Simulation summary

According to r²SCAN molecular dynamics, one impact of a neutral 25 eV O atom on clean β-Si$_{3}$N$_{4}$ (0001) surface after reconstruction (incidence ⊥ surface, N 1.78 Å off the incident axis at depth 0.8 Å, Si 0.46 Å off it at depth 1.9 Å, slab T = 0 K, depth from the top host atom (+ below, − above)) (remark: one trajectory, not a mean) has a projectile depth at 24.7 fs of 0.75 Å, a projectile depth at 32.2 fs of 0.54 Å, a projectile depth at 48.3 fs of 0.44 Å, a projectile depth at 71.8 fs of 0.49 Å, a projectile depth at 122.4 fs of -0.14 Å and a projectile depth at 185.6 fs of -0.80 Å.

According to r²SCAN molecular dynamics, one impact of a neutral 15 eV Ar atom on initially bare Si(100), with buckled dimers (p(2×2)), after adding 10.2 Cl per nm² (incident along the normal, aimed at a point 0.1 Å from the highest atom, which is Cl, on a line that passes 0.10 Å from Cl 1.0 Å above the top and 1.68 Å from Si at the top, slab at 0 K, depths below the host's highest atom, negative above it) (remark: one trajectory, not a mean) has a projectile depth at 1.3 fs of -4.72 Å, a projectile depth at 8.9 fs of -4.07 Å, a projectile depth at 16.7 fs of -3.42 Å, a projectile depth at 25.3 fs of -2.79 Å, a projectile depth at 27.5 fs of -2.67 Å and a projectile depth at 66.9 fs of -2.37 Å.

According to r²SCAN molecular dynamics, one impact of a neutral 5 eV H atom on uncovered W(110) substrate (incidence along the surface normal, impact parameter 0.87 Å with respect to first-layer W and 0.84 Å with respect to W at 2.1 Å depth, surface temperature 0 K, depth counted downward from the top host atom) (remark: one trajectory, not a mean; leaves out the loss to the electrons, which may be larger) has a projectile depth at 9.5 fs of -0.42 Å, a projectile depth at 11.5 fs of -0.42 Å, a projectile depth at 16.7 fs of -1.20 Å, a projectile depth at 21.9 fs of -2.26 Å, a projectile depth at 29.7 fs of -3.18 Å and a projectile depth at 35.8 fs of -3.66 Å.

At the r²SCAN molecular dynamics level, one impact of a neutral 25 eV Ar atom on hydroxylated monoclinic HfO2(-111), with 2.3 terminal OH and 2.3 bridging OH per nm², after adding 6.1 HF per nm² (θ = 0°, aim point 0.1 Å from the topmost Hf atom, impact parameters 1.56 Å to H at 0.9 Å above the top and 1.62 Å to H at 0.8 Å above the top, T = 0 K, depth positive below the host's topmost atom and negative above) (remark: one trajectory, not a mean) shows a projectile depth at 42.8 fs of -0.43 Å, a projectile depth at 58.7 fs of -0.15 Å, a projectile depth at 96.1 fs of -0.17 Å, a projectile depth at 160.9 fs of -1.07 Å, a projectile depth at 282.1 fs of -1.94 Å and a projectile depth at 362.7 fs of -2.42 Å.

At the r²SCAN molecular dynamics level, one impact of a neutral 25 eV Ar atom on α-quartz SiO$_{2}$(0001) with 9.7 geminal silanols per nm², after adding 2.8 HF per nm² (along the normal, aimed 0.1 Å from the highest Si atom, closest distance of the line 1.57 Å to H 1.6 Å above the top and 1.78 Å to O 1.6 Å above the top, with the slab at 0 K, depths taken from the host's highest atom, positive beneath, negative above) (remark: one trajectory, not a mean) shows a projectile depth at 37.1 fs of -0.87 Å, a projectile depth at 40.1 fs of -0.68 Å, a projectile depth at 99.8 fs of -0.09 Å, a projectile depth at 196.9 fs of -1.25 Å, a projectile depth at 258.3 fs of -2.44 Å and a projectile depth at 351.9 fs of -4.28 Å.